DFT results

## CuHg<sub>2</sub>InSe<sub>4</sub> (#8), neutral Cu vacancy, 32-atom supercell, referenced to the pure elements
PET-OMat-S (machine-learned potential) results
formation energy: 0.51 eV

## TaMo<sub>3</sub>S<sub>7</sub>Te (#156), neutral S vacancy (site 1 of 7), 36-atom supercell, referenced to the pure elements
rVV10 results
formation energy: 3.16 eV

## (11-20)-oriented Co<sub>3</sub>Ni surface (#166), thickness t = 4.9 Å
HSE03 results
computed band gap: 0.00 eV

## PdAuSnBi (P3m1), (11-20) surface, 6.4 Å film
HSE results
remark: doubtful
density of states within about 0.2 eV of the Fermi level: 0.576 states/eV per atom

## W<sub>5</sub>Si<sub>3</sub> (#15), substitutional Hf impurity at the W site (15-fold site), 1/20 substitution
PET-OMAD-S (machine-learned potential) results
substitution energy: -0.95 eV

## PdCu19 (P4/mmm), Li substituting for Cu (site 3 of 8), 2.63% Li
r²SCAN results
mean distance from the doped site to its 12 nearest neighbours: 2.543 Å
change in volume per atom: 0.144 %

## K2TiF5 (Immm), (100) surface, 4.0 Å film
r²SCAN results
ionization potential: 1.87 eV

## (100)-oriented Mn<sub>5</sub>Co surface (#65), thickness t = 3.5 Å
HSE03 results
work function: 3.43 eV

## B5P2AsSb2 (C2), (100) surface, 7.7 Å film
r²SCAN results
mean distance to the nearest neighbour: 2.037 Å
distance between the film's outermost nuclei: 7.375 Å
shortest distance between two atoms: 1.827 Å

## (110)-oriented TaO surface (#221), thickness t = 9.9 Å
AM05 results
work function: 2.92 eV

## GaAl5As3Sb3 (Pm), neutral Sb vacancy (site 3 of 3), 24-atom cell
WC results
remark: doubtful
net spin moment of the cell: 0.328 μB
largest spin moment on one atom: 0.025 μB

## SrZnGa<sub>2</sub>Sn (#44), neutral Ga vacancy (5-fold site), 25-atom supercell, referenced to the pure elements
GGA-PBEsol results
formation energy: 1.03 eV

## ZrO<sub>2</sub>, film, in (110) orientation,, ~7 Å thick, outermost Zr replaced by Hf
HSE06@PBE results
computed smallest direct gap: 5.248 eV

## Cu2SnGeO6 (Pmm2)
MACE-MPA-0 (machine-learned potential) results
remark: doubtful: it includes the strain energy of another functional's geometry
formation energy: -1.21 eV per atom

## YV2Al4 (I4/mmm), (101) surface, 12.3 Å film
SOGGA results
remark: doubtful: it includes the strain energy of another functional's geometry
surface energy: 2.05 J/m²

## (100)-oriented Sc<sub>2</sub>PdSi<sub>2</sub> surface (#127), thickness t = 9.5 Å
HSE results
density of states within about 0.2 eV of the Fermi level: 0.451 states/eV per atom

## ZnSiO<sub>3</sub> (#155), neutral Si vacancy, 40 atoms/cell
r²SCAN results
mean outward shift of the defect site's first shell of neighbours: 0.264 Å
largest shift of a host atom: 0.329 Å

## L12 Ni<sub>3</sub>Al, substitutional Fe impurity at the Al site, 12.5% Fe doping
r²SCAN results
lattice constant a: 3.525 Å
mean distance from the doped site to its 12 nearest neighbours: 2.484 Å
change in volume per atom: -0.102 %

## Mg<sub>6</sub>PtGa<sub>2</sub> (#157)
GGA-PBEsol results
density of states within about 0.4 eV of the Fermi level: 0.352 states/eV per atom

## CdSiSb2 (I-42d), (110) surface, 9.0 Å film
WC results
computed smallest direct gap: 0.476 eV

## (100)-oriented AlBAs<sub>2</sub> surface (#115), thickness t = 9.1 Å
r²SCAN+D3(BJ)-ATM results
electron affinity: 4.56 eV

## Ru2Pt5AgAl7 (Cm)
r²SCAN results
lattice constant a: 6.897 Å
lattice constant b: 3.982 Å
lattice constant c: 19.13 Å

## Ti2Ag3 (P4/nmm), (110) surface, 4.7 Å film
HSE results
density of states within about 0.2 eV of the Fermi level: 0.422 states/eV per atom
spin polarisation near the Fermi level: -2.56 %
largest spin moment on one atom: 1.593 μB

## Fr<sub>2</sub>BiF<sub>6</sub>, film, in (10-11) orientation,, thickness t ≈ 8 Å (ordered-cell indices), Br substitution at the outermost F sites
HSE results
remark: doubtful
work function: 6.62 eV

## (110)-oriented Ti<sub>2</sub>Rh surface (#139), thickness t = 6.4 Å
vdW-DF-cx results
work function: 3.76 eV

## La2NSeF (C2/m), (110) surface, 11.4 Å film
r²SCAN results
ionization potential: 4.65 eV

## BaCuPS<sub>4</sub> (#82), neutral P vacancy, 28-atom supercell, referenced to the pure elements
GGA-PBEsol results
formation energy: 1.96 eV

## MgSO4 (Pmn21), neutral O vacancy (site 3 of 3), 24-atom cell
WC results
computed widest gap near the Fermi level: 4.849 eV
computed gap between filled and empty levels: 4.849 eV

## HfZr<sub>2</sub>Rh<sub>2</sub>NiAl<sub>3</sub> (#8), neutral Rh vacancy, 27 atoms/cell
r²SCAN+SOC results
density of states within about 0.4 eV of the Fermi level: 0.555 states/eV per atom

## LaZnPO (#129)
LDA results
remark: doubtful: it includes the strain energy of another functional's geometry
formation energy: -2.04 eV per atom

## KGaPo2 (I4/mcm), (101) surface, 8.2 Å film
MS1 results
electron affinity: 3.36 eV

## (11-20)-oriented LaTlSSe surface (#160), thickness t = 6.4 Å
HSE results
electron affinity: 2.58 eV